Computed values

Compound	Space group	System	Theory	Remark	Mean electron mass [m_e]	experimental value
W4S3Se5	P3m1	+0.75% uniaxial strain along [0001]	GFN1-xTB (tight binding)	-	0.76	-
cuprite (Cu2O)	-	-	LDA	-	0.90	electron mass 0.99 m_e
Y3In5N8	Cmm2	-	PW91	-	0.17	-
B1 CaSe	-	under an applied pressure of 0.5 GPa	LDA	-	0.36	-
orthorhombic BiSeI	Pnma	+0.8% [010] uniaxial strain	PBE+D3(BJ)	-	0.27	-
monoclinic GeSiN2O	Cm	ε_biax = -2.25% in the (100) plane, all other strains zero	LDA	-	0.42	-
orthorhombic BeSrF4	Pmmn	-	rev-vdW-DF2	-	0.57	-
monoclinic Sc2AlN3	C2/c	-	LDA	doubtful	0.29	-
rhombohedral KBiO2	R-3m	-	rev-vdW-DF2	-	0.35	-
rhombohedral LaGaO3	R-3c	+1.5% uniaxial strain along [0001], other dimensions held	PBE	-	0.46	-
monoclinic CdZnW2O8	P2	+1.6% strain along the [001] axis, no transverse cell relaxation	PBE	-	1.74	-
NaCl-type SrO	-	-	GLLB-SC	-	0.59	electron mass 0.77 m_e (polaron, Hall mobility)
monoclinic Sn2Ge2SeTe3	Cm	-	PBE	doubtful: the gap is so narrow that the bands may be inverted	0.32	-
monoclinic Sc3InAl2N6	Cm	-	r²SCAN	-	0.30	-
CdAlGaS4	I-4	-3% biaxial strain in the (110) plane	PBE	-	0.26	-
tetragonal Na2MnZnAs2	P-4m2	-	PBE	-	0.19	-
B3 BeS	-	-3% [001] uniaxial strain	r²SCAN	-	0.37	-
monoclinic ZrTiO4	Cm	(001) plane strained biaxially by +2%	PBEsol	-	1.05	-
15R-SiC	-	-	GFN1-xTB (tight binding)	-	0.54	electron mass 1 m_e (15R)
monoclinic MgZnO2	C2/m	-3.6% strain along the [100] axis, no transverse cell relaxation	PBE+D3	-	0.29	-
tetragonal AlVO4	I-4m2	ε_biax = +1% in the (100) plane, all other strains zero	PBEsol	doubtful	0.43	-
YCrO3	Pnma	-2% biaxial strain in the (100) plane	revTPSS	not the ground state; doubtful: the result may have an error that comes from the set-up or the analysis	1.49	-
Al3PAsSb	P3m1	-	PBEsol	-	0.33	-
LuVO4	P21	on the lattice of LuNbO4	PBE	-	2.34	-